Crystal, Symmetry, System, Functional, Remark, Result, observed
tetragonal KBiHf2O6, P4mm, -, PBEsol, -, calculated energy band gap 3.02 eV, -
rhombohedral Te2P2S, R-3m, -, rVV10, -, elastic modulus C13 20.01 GPa; elastic modulus C33 45.55 GPa; elastic modulus C44 15.27 GPa; Poisson's ratio from the Hill-averaged bulk and shear moduli 0.246, -
tetragonal Hf3VCN2, I4mm, -, PBEsol, -, density of states within about 0.2 eV of the Fermi energy 0.474 states/eV per atom; VRH shear modulus G 125.5 GPa; VRH-averaged elastic modulus E 318.4 GPa; elastic modulus C11 414.0 GPa; elastic modulus C12 154.5 GPa; elastic modulus C13 116.1 GPa, -
rhombohedral SrAlInSnO6, R3, -, GW (G₀W₀@r2SCAN), -, calculated E_g (direct) 4.225 eV, -
tetragonal VGe2, I4/mmm, -, LDA, -, softest optical mode frequency at q = 0 (negative if unstable) 174.6 1/cm, -
rhombohedral AgLaO2, R-3m, -, HSE06, -, calculated energy band gap 4.21 eV, -
monoclinic Ag2H6As2IBr, Pm, -, PBEsol, -, bulk modulus B_0 9 GPa, -
CrB-type VB, Cmcm, ε_biax = -1.2% in the (100) plane, optB88-vdW, -, density of states within about 0.2 eV of the Fermi energy 0.305 states/eV per atom; ⟨v_F⟩ 3.925 10⁵ m/s; energy relative to the unstrained structure 5.135 meV per atom; mean in-plane normal stress in the tension-positive convention -7.710 GPa, -
monoclinic ZnV2O6, C2, -, PBEsol, doubtful: this method may have relaxed the cell to another structure than the given one, heat of formation -2.19 eV atom⁻¹, -
tetragonal K2Ca2PAs, P4mm, -, PBEsol, -, elastic Debye temperature θ_D 233.4 K, -
trigonal RaPbTeO6, P312, -, PET-MAD-S 1.6 (machine-learned potential), -, VRH shear modulus G 37.10 GPa; VRH-averaged elastic modulus E 95.72 GPa; elastic modulus C11 161.3 GPa; elastic modulus C12 82.15 GPa; elastic modulus C13 44.54 GPa; elastic modulus C33 80.41 GPa, -
orthorhombic LaYRu2Ge2Si4, Amm2, -, PBEsol, without LO-TO splitting, highest optical phonon frequency at Γ 441 1/cm, -
trigonal In3AlSb4, P3m1, -, LDA, -, cell volume per atom 32.4 Å³/atom, -
trigonal AuPd, P3m1, -, rev-vdW-DF2, -, cell volume per atom 16.4 Å³/atom, -
rhombohedral BaPt3, R-3m, -, HSE06, -, cell volume per atom 24.6 Å³/atom, -
rhombohedral Co3RuGeSi3, R3, -, PET-OMat-S (machine-learned potential), -, cell volume per atom 11.9 Å³/atom, -
hexagonal AgF, P63/mmc, "biaxially strained by +2.4% in the (0001) plane, cell otherwise fixed", HSE06, doubtful: it relaxed to a cell whose proportions differ from the given one's by over 8%, calculated energy band gap 1.69 eV, unstrained AgF (Fm-3m): band gap 2.8 eV
trigonal SrPbCu2O2Te2, P3m1, -, rVV10, -, cell volume per atom 23.1 Å³/atom, -
rhombohedral BaCO3, R3m, ε_biax = -1% in the (0001) plane, WC, -, calculated energy band gap 4.48 eV, -
K2Li2SSe, P4mm, -, MGGAC, -, conduction-band effective mass 0.39 m0, -
NaSnCl3, R3c, -, PBEsol, -, heat of formation -1.37 eV atom⁻¹, -
tetragonal CaGeO, P4/nmm, -, PBEsol, -, heat of formation -1.74 eV atom⁻¹, -
KRhTe2, P-3m1, -, r2SCAN, -, hole effective mass (harmonic mean over directions) 0.651 m0, -
orthorhombic Mg2HgO3, Cmcm, -, PBEsol, -, heat of formation -1.81 eV atom⁻¹, -